{"compound": "BaCoFO4P", "space_group": "#19", "method": "r²SCAN+U", "shear modulus of elasticity [GPa]": 36, "Young modulus [GPa]": 93}